Simulation summary

MgCdZn2S4 (I-42m) by r2SCAN → in-plane (ab) hole effective mass 0.98 m0, hole effective mass along [001] 1.1 m0